Simulation summary

At the rev-vdW-DF2 level, CHCHCHCHC adsorbed on Rh(111) shows a shortest C-Rh distance (adsorbate C, surface Rh) of 1.97 Å, a longest carbon-carbon bond length in the adsorbate of 1.46 Å and a longest C-H bond length in the adsorbate of 1.10 Å.